Simulation summary

- Hf₃S₅Te (space group #157): mBEEF hole eff. mass (directional harmonic avg.) 0.414 m_0
- Ti2CSb (space group R-3m), (11-20) surface, 9.6 Å film: r2SCAN+rVV10 density of electronic states g(E) within roughly 0.2 eV on either side of the Fermi level 0.626 states/eV per atom
- MgZr₂Pt intermetallic (space group #99), neutral antisite Pt on the Mg sublattice, 32 atoms/cell: r2SCAN+SOC density of electronic states g(E) within roughly 0.4 eV on either side of the Fermi level 0.520 states/eV per atom
- CuAuO₂ (copper gold oxide) (space group #194), S on the O site, site fraction 1/16: r²SCAN density of electronic states g(E) within roughly 0.4 eV on either side of the Fermi level 0.376 states/eV per atom, spin polarization near EF -7.97 %, net spin magnetic moment per cell 12.91 μ_B, maximum local spin moment 0.902 μ_B
- CaGa2SiN4 (space group I-42m), neutral N interstitial, 32-atom cell: GW (G₀W₀@r2SCAN) calculated widest band gap in the vicinity of the Fermi level 2.188 eV, calculated E_LUMO − E_HOMO 2.188 eV
- Zr2MoGe6 (space group C222), neutral Mo vacancy, 36-atom cell, from the pure elements: TM (remark: doubtful: it includes the strain energy of another functional's geometry) formation energy 2.9 eV
- Pd3In2Sb, (110) film, about 12 Å thick (on the ordered crystal's own axes), with Ga for the outermost In: r²SCAN density of electronic states g(E) within roughly 0.2 eV on either side of the Fermi level 0.449 states/eV per atom
- Sb₂SSe₂ (space group #160), 2D sheet, 2-layer slab: r2SCAN+D3(BJ) cleaving energy 0.3 J/m2
- ordered Hf₂.₅Ti₂.₅Ge₃ (space group #38): HSE density of electronic states g(E) within roughly 0.4 eV on either side of the Fermi level 0.392 states/eV per atom
- MgZr₃Ir₂NiAl₂ (space group #38): PBEsol+DMFT maximum long-time d-shell magnetic moment in the paramagnetic phase 0.011 μ_B, largest instantaneous d-shell magnetic moment 0.930 μ_B, quasiparticle mass renormalisation 1.019
- Sn2Ge3S2Se3 (space group Cm), Pb substituting for Ge (site 1 of 3), 1 in 9: GGA-PBEsol calculated E_LUMO − E_HOMO 0.019 eV
- YSc₄CuS₈ (yttrium scandium copper sulfide) (space group #160), neutral Sc vacancy (6-fold site), relative to the pure elements, supercell of 28 atoms: PET-OMat-S (machine-learned potential) formation energy 7.5 eV
- CaZnGe (calcium zinc germanide) (space group #189): HSE (remark: doubtful: it includes the strain energy of another functional's geometry) E_form -0.5 eV/atom
- NbNi2 (space group Cmcm), (001) surface, 11.0 Å film: vdW-DF3-opt1 electron work function 4.8 eV
- cesium tetrabromogallate (space group #62), (001) surface, 10.0 Å thick film: r²SCAN E_vac − E_CBM 3.2 eV
- YGaO₃ (yttrium gallium oxide) (space group #167): SCAN+rVV10 average volume per atom 11 Å³ per atom